formula & symmetry & system & theory & result & experimental value \\
\hline
Li$_{2}$MgCd & #225 & - & GGA-PBEsol & electron-phonon coupling constant λ 0.392; mean free path of electrons at room temperature 12.44 nm & - \\
AlAs & #136 & ε_[110] = -2.4%, uniaxial & rSCAN & calculated band gap E$_{g}$ 1.62 eV & unstrained AlAs (F-43m): band gap = 2.17 eV (300 K, indirect) \\
ZnO & #186 & - & MACE-MPA-0 (machine-learned potential) & atomic volume 12.4 Å3/atom & - \\
PtCu$_{2}$ & #225 & - & SCAN & mean density of states in a window of roughly ±0.2 eV centred on E$_{F}$ 0.404 states/eV per atom; mean Fermi velocity ⟨v$_{F}$⟩ 3.300 10⁵ m/s & - \\
IrCu$_{2}$Al$_{3}$ & #164 & - & GGA-PBEsol & B$_{0}$ 167 GPa & - \\
YCo$_{2}$P$_{2}$ & #139 & - & vdW-DF-cx & mean density of states in a window of roughly ±0.2 eV centred on E$_{F}$ 0.483 states/eV per atom; electron spin polarization in an energy window around E$_{F}$ -9.66 %; largest local spin magnetic moment μ$_{spin}$ 0.637 μ_B & - \\
BaCa$_{3}$Ge$_{8}$ & #155 & -4.5% strain along the [0001] axis, no transverse cell relaxation & r²SCAN & lowest zone-centre optic mode frequency (negative when imaginary) -49.00 cm-1 & - \\
monoclinic CaGe$_{2}$O$_{5}$ & - & under biaxial strain of +2% in the (001) plane, other dimensions fixed & r²SCAN & lowest zone-centre optic mode frequency (negative when imaginary) 87.85 cm-1; one-third of the trace of the high-frequency dielectric tensor 3.562; static refractive index n(0) averaged over directions 1.887 & - \\